First-principles data

compound & symmetry & case & functional & remark & result \\
\hline
trigonal In4Ga4SSe7 & P3m1, #156 & at p = 4 GPa & DFT (LDA) & - & hole effective mass (harmonic mean over directions) 0.161 m0 \\
orthorhombic ordered MoS1.5Se0.5 & Pmm2, #25 & ε_biax = +1.2% in the (010) plane & GFN1-xTB (tight binding) & doubtful: it relaxed to a cell whose proportions differ from the given one's by over 8% & hole effective mass (harmonic mean over directions) 1.308 m0; E_strain 2.918 meV/atom; average in-plane stress (tensile positive) 2.059 GPa \\
triclinic GaAl2BN4 & P1, #1 & - & mBJ & doubtful: the cells may differ in a second way, such as a distortion that only some of them made, so their differences needn't come from the stated change & hole effective mass (harmonic mean over directions) 2.286 m0 \\
Li2TiO3 & C2/c & -2.4% biaxial strain in the (001) plane & DFT-PBE & doubtful & hole effective mass (harmonic mean over directions) 1.077 m0 \\
orthorhombic dilead trioxide (Pb2O3) & Cmcm, #63 & - & DFT-PBEsol & - & hole effective mass (harmonic mean over directions) 1.250 m0 \\
monoclinic ordered Ge0.1875Si0.8125 & Cm, #8 & ε_biax = -1.6% in the (001) plane & DFT-PBE & - & hole effective mass (harmonic mean over directions) 0.198 m0; E_strain 6.113 meV/atom; average in-plane stress (tensile positive) -2.945 GPa \\
rhombohedral MgZnHf2O6 & R3, #146 & -2.4% biaxial (0001) strain at constant perpendicular cell length & GLLB-SC & doubtful & hole effective mass (harmonic mean over directions) 2.553 m0 \\
Pb2AlNbO6 & Pmm2 & - & DFT (LDA) & - & hole effective mass (harmonic mean over directions) 0.435 m0 \\
Li2MnV3O8 & R3m & -1.5% uniaxial strain along [0001], other dimensions held & revTPSS & - & hole effective mass (harmonic mean over directions) 2.070 m0; largest local magnetic moment (spin contribution) 4.185 Bohr magnetons \\
trigonal Mg2CdZnS4 & P3m1, #156 & cell parameters taken from Mg2CdZnSe4 & DFT-r2SCAN & - & hole effective mass (harmonic mean over directions) 0.619 m0 \\
monoclinic ordered Ga0.25Al0.75As & Cm, #8 & strained +4.5% in shear between [001] and [010] & DFT-r2SCAN & - & hole effective mass (harmonic mean over directions) 0.271 m0; E_strain 6.560 meV/atom; shear stress component 2.038 GPa \\
tetragonal NaLi2CuTiSe4 & P-42m, #111 & - & DFT-PBE & doubtful & hole effective mass (harmonic mean over directions) 1.542 m0 \\
orthorhombic Sc2GaAlN4 & Pmm2, #25 & - & DFT-PBE & - & hole effective mass (harmonic mean over directions) 0.476 m0 \\
Cd5S4Se & Cm & +3% biaxial strain in the (010) plane, other dimensions held & DFT-r2SCAN & - & hole effective mass (harmonic mean over directions) 0.340 m0; average in-plane stress (tensile positive) 3.519 GPa \\
monoclinic scandium orthoaluminate (ScAlO3) & Cm, #8 & -3.6% axial strain along [001] at fixed cross-section & DFT-PBE & - & hole effective mass (harmonic mean over directions) 2.881 m0 \\
chalcopyrite NaPN2 & I-42d, #122 & ε_biax = -2.4% in the (001) plane & DFT-PBEsol & - & hole effective mass (harmonic mean over directions) 1.957 m0; E_strain 8.500 meV/atom; average in-plane stress (tensile positive) -5.178 GPa \\
Sn2HfGeSi2N8 & Pm & +1.6% biaxial strain in the (001) plane & DFT-PBEsol & doubtful & hole effective mass (harmonic mean over directions) 1.458 m0 \\
orthorhombic lead zirconate titanate 50/50 (Pb2ZrTiO6) & Pmm2, #25 & ε_biax = -1% in the (001) plane & DFT-PBEsol & doubtful & hole effective mass (harmonic mean over directions) 0.503 m0 \\
tetragonal ordered Mg0.8Zn0.2O & I4/m, #87 & ε_biax = +1% in the (001) plane & DFT-PBEsol & doubtful & hole effective mass (harmonic mean over directions) 2.381 m0 \\
Pb7S4Se3 & R-3m & - & DFT-PBE & doubtful & hole effective mass (harmonic mean over directions) 0.132 m0 \\
Li2HfWO6 & P4/m & - & WC & doubtful & hole effective mass (harmonic mean over directions) 1.815 m0 \\
alpha-sodium aluminum dioxide & - & under uniaxial strain of -0.5% in the [1-100] direction & DFT-PBEsol & doubtful & hole effective mass (harmonic mean over directions) 1.049 m0 \\
tetragonal ordered Cs0.6Na0.4Br & I4/mmm, #139 & - & DFT-r2SCAN & doubtful & hole effective mass (harmonic mean over directions) 2.035 m0 \\
monoclinic lanthanum aluminum oxide (LaAlO3) & P2_1/m, #11 & - & mBJ & doubtful & hole effective mass (harmonic mean over directions) 1.737 m0 \\
h-BN & P63/mmc & +3% biaxial strain in the (0001) plane, other dimensions held & rev-vdW-DF2 & doubtful & hole effective mass (harmonic mean over directions) 1.070 m0 \\
tetragonal Ga2AlPAs2 & I-4m2, #119 & - & DFT-PBE & - & hole effective mass (harmonic mean over directions) 0.158 m0; G_VRH 43.43 GPa; VRH-averaged elastic modulus E 107.4 GPa; C11 133.3 GPa; C12 22.51 GPa \\
hexagonal NaNbS2 & P6_3/mmc, #194 & +3% biaxial (10-10) strain at constant perpendicular cell length & DFT-PBEsol & - & hole effective mass (harmonic mean over directions) 0.655 m0; E_strain 17.63 meV/atom; average in-plane stress (tensile positive) 4.946 GPa \\
orthorhombic titanium orthosilicate (TiSiO4) & Cmmm, #65 & - & DFT-PBE & - & hole effective mass (harmonic mean over directions) 1.897 m0 \\
LaScB2Se6 & R-3 & on the lattice of LaScB2S6 & SCAN & - & hole effective mass (harmonic mean over directions) 0.458 m0 \\
InGaCdO4 & R3m & - & PBE+D3(BJ) & - & hole effective mass (harmonic mean over directions) 0.845 m0 \\
hexagonal ordered Sn0.5Si0.5O2 & P-6m2, #187 & - & DFT-r2SCAN & doubtful & hole effective mass (harmonic mean over directions) 5.094 m0 \\
orthorhombic ordered Hf0.5Zr0.5S2 & Pmmn, #59 & - & DFT-PBE & - & hole effective mass (harmonic mean over directions) 0.391 m0 \\